1. ordered Mg0.5Hg0.5S0.75Se0.25 in No. 160: TASK theoretical smallest direct gap 1.256 eV
2. GeSb4Se7 in No. 164: rVV10 volume 27.4 Å³ per atom
3. GaTi2N in No. 166, +2.25% [1-100]/[0001] shear strain: DFT (LDA) theoretical band gap 0.00 eV
4. PdSnSe2 in R-3m: BLYP theoretical band gap 0.00 eV
5. ordered Mg0.5Hg0.5SnAs1.5P0.5 in No. 1: PET-OMat-S (machine-learned potential) (remark: without LO-TO splitting) highest zone-center phonon frequency 326 cm⁻¹
6. PtSnS2Te2 in No. 156, (0001) in-plane biaxial strain of -1%: SCAN density of states within about 0.2 eV of the Fermi level 0.238 states/eV per atom
7. Ag2SiSe3 in No. 14: r²SCAN50 theoretical smallest direct gap 4.409 eV
8. VTaCu6Te8 in No. 115: PET-OMat-S (machine-learned potential) shear modulus (Hill average) 18.17 GPa, Young's modulus (Hill average) 45.29 GPa, elastic constant C11 55.42 GPa, elastic constant C12 17.27 GPa, elastic constant C13 17.14 GPa, elastic constant C33 53.86 GPa
9. ordered Ga0.25Al1.75NAs in No. 160: PET-OMAD-S (machine-learned potential) formation energy -0.50 eV per atom
10. TlSbF6 (thallium(I) hexafluoroantimonate) in No. 166, +1.5% [1-100]/[11-20] shear strain: DFT-PBEsol (remark: without LO-TO splitting) highest zone-center phonon frequency 604 cm⁻¹
11. Mo6VTi in No. 123: DFT-PBEsol bulk modulus 249 GPa
12. YRhCuZn in F-43m, on the lattice of YRhPdZn: OFR2 theoretical band gap 0.00 eV
13. GaZnY2 in No. 123: MS2 volume 22.3 Å³ per atom
14. Al2BAs3 in No. 119: DFT-PBEsol shear modulus (Hill average) 49.40 GPa, Young's modulus (Hill average) 124.4 GPa, elastic constant C11 158.4 GPa, elastic constant C12 30.60 GPa, elastic constant C13 60.59 GPa
15. LuKSe2 in No. 164: optB88-vdW formation energy -1.78 eV per atom
16. rutile hafnium dioxide: PET-MAD-S 1.6 (machine-learned potential) highest zone-centre vibration of the computed cell 799.2 cm⁻¹